{"compound": "triclinic K2U3O8(TeO3)2", "space_group": "P-1", "method": "DFT (r2SCAN)", "stiffness matrix element C24 [GPa]": 12.4, "stiffness matrix element C25 [GPa]": 11.9, "stiffness matrix element C26 [GPa]": -6.3, "stiffness matrix element C34 [GPa]": 3.5, "stiffness matrix element C35 [GPa]": 17.2, "stiffness matrix element C36 [GPa]": 6.5}
{"compound": "monoclinic silver copper scandium fluoride (AgCuScF6)", "space_group": "C2/c", "method": "DFT (r2SCAN)", "stiffness matrix element C46 [GPa]": -3.6}
{"compound": "monoclinic yttrium platinum gold selenide (Y4PtAuSe2)", "space_group": "P2/m", "method": "r2SCAN+rVV10", "stiffness matrix element C44 [GPa]": 44.7, "stiffness matrix element C55 [GPa]": 44.1, "stiffness matrix element C66 [GPa]": 40.2, "stiffness matrix element C15 [GPa]": -20.4, "stiffness matrix element C25 [GPa]": 18.9, "stiffness matrix element C35 [GPa]": 0.3}
{"compound": "hexagonal LaRhIn intermetallic", "space_group": "P-62m", "method": "DFT (r2SCAN)", "stiffness matrix element C11 [GPa]": 112, "stiffness matrix element C12 [GPa]": 77.2, "stiffness matrix element C13 [GPa]": 78.3, "stiffness matrix element C33 [GPa]": 124, "stiffness matrix element C44 [GPa]": 39.5}
{"compound": "tetragonal TiMnCu4Al2 intermetallic", "space_group": "P4/mmm", "method": "DFT (r2SCAN)", "stiffness matrix element C11 [GPa]": 258, "stiffness matrix element C12 [GPa]": 36.4, "stiffness matrix element C13 [GPa]": 119, "stiffness matrix element C33 [GPa]": 174, "stiffness matrix element C44 [GPa]": 104, "stiffness matrix element C66 [GPa]": 22.3}
{"compound": "Zr2TiNi2Pd2As4", "space_group": "Pm", "method": "DFT (r2SCAN)", "stiffness matrix element C44 [GPa]": 72.3, "stiffness matrix element C55 [GPa]": 56.3, "stiffness matrix element C66 [GPa]": 72.1, "stiffness matrix element C15 [GPa]": 7.2, "stiffness matrix element C25 [GPa]": -0.8, "stiffness matrix element C35 [GPa]": 4.7}
{"compound": "La4Mg7Ge6", "space_group": "C2/m", "method": "DFT (r2SCAN)", "stiffness matrix element C11 [GPa]": 124, "stiffness matrix element C12 [GPa]": 33.7, "stiffness matrix element C13 [GPa]": 23.4, "stiffness matrix element C22 [GPa]": 123, "stiffness matrix element C23 [GPa]": 37.0, "stiffness matrix element C33 [GPa]": 116}
{"compound": "tetragonal Ba2SeF2", "space_group": "I4/mmm", "method": "r2SCAN+rVV10", "stiffness matrix element C11 [GPa]": 95.4, "stiffness matrix element C12 [GPa]": 20.7, "stiffness matrix element C13 [GPa]": 31.1, "stiffness matrix element C33 [GPa]": 83.5, "stiffness matrix element C44 [GPa]": 17.2, "stiffness matrix element C66 [GPa]": 18.3}
{"compound": "rhombohedral YRu2RhGa4 intermetallic", "space_group": "R-3m", "method": "DFT (r2SCAN)", "stiffness matrix element C11 [GPa]": 273, "stiffness matrix element C12 [GPa]": 121, "stiffness matrix element C13 [GPa]": 84.4, "stiffness matrix element C33 [GPa]": 156, "stiffness matrix element C44 [GPa]": 71.8, "stiffness matrix element C14 [GPa]": -38.9}
{"compound": "monoclinic Mg2Pd4Ag3 intermetallic", "space_group": "C2/m", "method": "DFT (r2SCAN)", "stiffness matrix element C44 [GPa]": 55.1, "stiffness matrix element C55 [GPa]": 34.7, "stiffness matrix element C66 [GPa]": 60.5, "stiffness matrix element C15 [GPa]": 20.3, "stiffness matrix element C25 [GPa]": -2.4, "stiffness matrix element C35 [GPa]": -19.1}
{"compound": "orthorhombic HfAu2Zn8 intermetallic", "space_group": "Immm", "method": "DFT (r2SCAN)", "stiffness matrix element C11 [GPa]": 179, "stiffness matrix element C12 [GPa]": 45.7, "stiffness matrix element C13 [GPa]": 86.1, "stiffness matrix element C22 [GPa]": 140, "stiffness matrix element C23 [GPa]": 70.8, "stiffness matrix element C33 [GPa]": 144}
{"compound": "tetragonal platinum zinc phosphide (Pt5ZnP)", "space_group": "P4/mmm", "method": "DFT (r2SCAN)", "stiffness matrix element C11 [GPa]": 323, "stiffness matrix element C12 [GPa]": 228, "stiffness matrix element C13 [GPa]": 165, "stiffness matrix element C33 [GPa]": 344, "stiffness matrix element C44 [GPa]": 72.5, "stiffness matrix element C66 [GPa]": 133}